Q: What does hybrid DFT (HSE06) give for P_N in zinc-blende boron nitride?
A: The shortest P–B bond length, q = +1 is 1.77 Å, the P dopant offset from the lattice site at q = +1 is 0.03 Å, the shortest P–B bond length, q = 0 is 1.77 Å and the P dopant offset from the lattice site at q = 0 is 0.00 Å.

Task: estimate the hybrid DFT (HSE06) result for interstitial P in cubic BAs (space group F-43m).
Answer: shortest P–B bond length, q = +1 1.76 Å, shortest P–B bond length, q = 0 1.79 Å and shortest P–B bond length, q = -1 1.85 Å